r2SCAN+rVV10 predicts that Mg and Hf co-doped wurtzite AlN (25% and 25% of cation sites, respectively) (stress-free, one quasi-random Al24Mg12Hf12N48 cell, single domain) (remark: this method missed its lab check) has a piezoelectric constant d33,f of a clamped film (along c) of 20.92 pm/V. r2SCAN+rVV10 gives an O atom (bonded to C, and to Ru of the surface) of intact adsorbed COS on Ru(0001), with a quarter layer of O in hcp hollows (2×2) (coverage 0.99 per nm²) (remark: partly dissociated, with a bond stretched by over 18%; at best metastable, as a reacted form is lower) a bond length O-C of 1.25 Å, a bond length O-Ru (to the surface) of 2.26 Å and a height above the adsorbate-free surface's top heavy atom of 0.9 Å. optB88-vdW on rev-vdW-DF2 geometries gives an ordered monolayer of the silanetriol C11H26O3Si (O-H* + R-Si(OH)3 → O-Si(OH)2R* + H2O, R = undecyl) on α-quartz SiO2(0001) with 9.7 geminal silanols per nm² (remark: this kind of calculation missed its lab check; the silanes aren't cross-linked; at one density or more, includes a rearrangement of the surface) a packing density with the lowest energy per molecule (out of 3.25 and 4.87) of 4.87 molecules/nm². LAK on r2SCAN geometries gives an O atom (bonded to 2 In and 2 Zn; 2.36 Å from the defect) at interstitial H (charge -1; as H on metal; nearest metals Zn at 1.6 Å, In at 2.1 Å, In at 2.3 Å, Zn at 2.6 Å and Zn at 3.1 Å) in amorphous In-Zn mixed oxide with a molar In-to-Zn ratio of 1:1 (remark: such values missed their lab check; a learned potential made the glass; usually not the lowest form at this charge; includes a lasting rearrangement of the glass) a quadrupole coupling C_Q of ¹⁷O of 3.59 MHz. GGA-PBEsol predicts that Cl substituting for Si at the Σ5 (310)[001] symmetric tilt grain boundary in fluorite CoSi2 (one solute atom per 0.89 nm²) (remark: not checked against measurements; a lower, rearranged form isn't counted; the fracture surfaces are metastable) has a Rice-Wang change in the work of separation per solute atom (negative if embrittling) (solute left where the cleavage finds it) of -2.18 eV. LAK on r2SCAN geometries predicts that an O atom (bonded to 3 In and 1 Ga at 1.96 to 2.28 Å) in amorphous InGaZnO4 (defect-free, quenched sample 4) (remark: such values missed their lab check; a learned potential made the glass; the sign means little, as η is near 1) has a quadrupole coupling C_Q of ¹⁷O of -1.60 MHz. harmonic transition-state theory on RPBE//rev-vdW-DF2 gives the reaction CH3O* → HCHO* + H* on Si-terminated PtSi(011) (axes b < a < c) a log10 of the forward rate constant in s⁻¹ (200 °C) of -1.7, a log10 of the forward rate constant in s⁻¹ (300 °C) of 0.7, a log10 of the forward rate constant in s⁻¹ (400 °C) of 2.4 and a log10 of the backward rate constant in s⁻¹ (300 °C, per site at unit coverages) of 2.6. HSE06 ΔSCF on r2SCAN+rVV10 geometries predicts that a Cl atom (bonded to Si of the surface) of reacted SiHCl3 (split into Cl2HSi (on Ge) and Cl (on Si)) on pristine Si0.5Ge0.5(100) with buckled dimers in a p(2×2) arrangement (coverage 0.82 per nm²) (remark: its lab check passed, but had no case like this; one random arrangement of the alloy; other products may be lower) has a core-level Cl 2p3/2 binding energy (from the vacuum level of the adsorbate-free surface, calibrated to one measured line) of 203.85 eV. r2SCAN+rVV10 gives the reaction O-H* + Ti(NMe2)4 → O-Ti(NMe2)3* + HNMe2 (Ti(NMe2)4 = tetrakis(dimethylamido)titanium) on amorphous Al2O3 with 7.2 OH per nm² (1.11 nm² cell) (remark: not checked against measurements; one patch of a glass that a learned potential made; the slab has a lower form) a reaction energy (from the separated reactants to the separated products, with the surface annealed) of -2.18 eV. LAK + Landauer transport predicts that Sc at the Σ5 (210)[001] symmetric tilt grain boundary in fcc Rh (substituting for Rh, 3.1 solute atoms per nm²) (remark: the same calculation in r2SCAN missed its lab check on pure metals' clean boundaries; may not be converged) has a specific resistance added to the clean boundary's of 0.174 fΩ m², a specific resistance of 0.475 fΩ m², a mean electron reflection probability of 53.0 % and a Landauer conductance per area of 1.114 ×10¹⁵ S/m². r2SCAN+rVV10 predicts that Hf0.5Zr0.5O2:Sc (Pca2₁, 6.25% cation-site substitution, 1.56% of O sites vacant for charge balance) (clamped to the polar phase's (001) plane at +3% biaxial strain, in its own lowest orientation, one quasi-random Hf15Zr15Sc2O63 cell) (remark: not checked against measurements) has an energy relative to the polar Pca21 film of -25.0 meV per formula unit. GGA-PBEsol gives the In impurity on the (111) surface of Cu in Fm-3m (unreconstructed, with the B step (close-packed, with a triangular microfacet), on the vicinal (332) surface with terraces 11.7 Å wide, one In per 7.6 Å of step, with In in place of a top-layer Cu atom in the terrace's middle) (remark: converged only to about 0.04 eV) a change in the work function from the clean surface's of -0.05 eV. GGA-PBEsol gives interstitial oxygen atom at the 1/2⟨111⟩ edge dislocation in W in Im-3m (Burgers vector 1/2⟨111⟩, line along ⟨112⟩, glide plane (110), one defect per 7.7 Å of line) a distance from O to its nearest atom (in the bulk) of 1.94 Å and a Löwdin charge of O (in the bulk) of -0.47 e. r2SCAN-D4//ωB97X-D3(BJ) gives the gas-phase dissociative ionization e⁻ + AlMe(NH2)2 → Al(NH2)2⁺ + CH3 + 2 e⁻ (remark: not checked against measurements) a thermochemical threshold energy at 0 K of 10.11 eV. rev-vdW-DF2 predicts that AlH3(N(CH3)3) adsorbed on Mo(110) precovered with 5.3 Br per nm² (1.12 nm² cell) (remark: this method missed its lab check on clean surfaces; the layer rearranges into a higher form than its reference, and a lower one may exist; it may split as it lands; an adsorbed state may be short-lived) has a change in adsorption energy from the clean surface (positive if weaker) of 0.67 eV. r2SCAN+rVV10 gives a single W adatom on Ir(111) a distance to the nearest Ir atom (at the easiest hop's saddle) of 2.28 Å, a height above the clean surface's outermost atom (at the easiest hop's saddle) of 1.72 Å, a Bader charge (at the easiest hop's saddle) of 0.84 e and a magnitude of its Hirshfeld spin moment (at the easiest hop's saddle) of 0.00 μB.